Simulation summary

r2SCAN+rVV10//rev-vdW-DF2 gives solid Al(hfac)3 (molecular crystal, space group P21/c, 4 formula units per primitive cell, hypothetical packing copied from the Cr analogue) (remark: the same calculation in rev-vdW-DF2 missed its lab check on differences between like compounds) a magnitude of the static lattice energy (vibrations neglected) of 154.0 kJ/mol and a molar sublimation enthalpy Δ_subH_m(298 K) of 148.2 kJ/mol.
rev-vdW-DF2 gives the sublimation ZnCl2(s) → ZnCl2(g) (framework structure, space group Pna21, 4 formula units per primitive cell) (remark: this method missed its lab check on differences between like compounds; this functional's sublimation energies depend on the pseudopotentials) a magnitude of the static lattice energy (vibrations neglected) of 130.1 kJ/mol and a molar sublimation enthalpy Δ_subH_m(298 K) of 126.7 kJ/mol.
PBE0-D4//rev-vdW-DF2 gives the sublimation Al2(C5H9O2)2(C4H9)4(s) → Al2(C5H9O2)2(C4H9)4(g) (C5H9O2 has SMILES [O-]CC1CCCO1, C4H9 has SMILES [CH2-]C(C)C) (molecular crystal, space group P-1, 1 formula unit per primitive cell) (remark: the same calculation in rev-vdW-DF2 missed its lab check on differences between like compounds) a magnitude of the static lattice energy (vibrations neglected) of 148.4 kJ/mol, a heat of sublimation at 298 K (approximated as static energy − 2RT) of 143.4 kJ/mol and a change in D4 dispersion energy on sublimation (static, gas minus crystal) of 163.0 kJ/mol.
rev-vdW-DF2 predicts that solid Sn(dmae)2 (molecular crystal, space group Aea2, 2 formula units per primitive cell) (remark: this method missed its lab check on differences between like compounds; this functional's sublimation energies depend on the pseudopotentials) has a magnitude of the static lattice energy (vibrations neglected) of 97.1 kJ/mol, a molar sublimation enthalpy Δ_subH_m(298 K) of 92.5 kJ/mol, an energy required to separate the crystal into isolated molecules frozen at their crystal geometry of 99.9 kJ/mol and a negative of the intramolecular strain energy in the crystal of -2.8 kJ/mol.
rev-vdW-DF2 predicts that solid Sn(C6H10NS2)2(C4H9)2 (C6H10NS2 has SMILES S=C([S-])N1CCCCC1, C4H9 has SMILES [CH2-]CCC) (molecular crystal, space group C2/c, 2 formula units per primitive cell) (remark: this method missed its lab check on differences between like compounds; this functional's sublimation energies depend on the pseudopotentials) has a magnitude of the static lattice energy (vibrations neglected) of 186.4 kJ/mol, a heat of sublimation at 298 K (approximated as static energy − 2RT) of 181.5 kJ/mol, an energy required to separate the crystal into isolated molecules frozen at their crystal geometry of 193.2 kJ/mol and a negative of the intramolecular strain energy in the crystal of -6.8 kJ/mol.
rev-vdW-DF2 gives solid Ni(C13H15)2 (C13H15 has SMILES CC(C)(C)[c-]1ccc2ccccc21) (molecular crystal, space group P-1, 2 formula units per primitive cell) (remark: this method missed its lab check on differences between like compounds; the crystal's structure is less sure, from a coarse mesh; this functional's sublimation energies depend on the pseudopotentials) a magnitude of the static lattice energy (vibrations neglected) of 140.4 kJ/mol, a heat of sublimation at 298 K (approximated as static energy − 2RT) of 135.4 kJ/mol, an energy required to separate the crystal into isolated molecules frozen at their crystal geometry of 144.1 kJ/mol and a negative of the intramolecular strain energy in the crystal of -3.7 kJ/mol.
r2SCAN-D4//rev-vdW-DF2 gives the sublimation Zn2(C8H18NO)2(Et)2(s) → Zn2(C8H18NO)2(Et)2(g) (C8H18NO has SMILES CC(CC(C)(C)[O-])N(C)C) (molecular crystal, space group P-1, 1 formula unit per primitive cell) (remark: the same calculation in rev-vdW-DF2 missed its lab check on differences between like compounds) a magnitude of the static lattice energy (vibrations neglected) of 125.7 kJ/mol, a molar sublimation enthalpy Δ_subH_m(298 K) of 122.2 kJ/mol and a change in D4 dispersion energy on sublimation (static, gas minus crystal) of 85.4 kJ/mol.
PBE0-D4//rev-vdW-DF2 predicts that solid Fe(C8H18N)2 (C8H18N has SMILES CC(C)(C)[N-]C(C)(C)C) (molecular crystal, space group P212121, 4 formula units per primitive cell) (remark: the same calculation in rev-vdW-DF2 missed its lab check on differences between like compounds; the crystal's structure is less sure, from a coarse mesh) has a magnitude of the static lattice energy (vibrations neglected) of 108.2 kJ/mol, a heat of sublimation at 298 K (approximated as static energy − 2RT) of 103.3 kJ/mol and a change in D4 dispersion energy on sublimation (static, gas minus crystal) of 111.5 kJ/mol.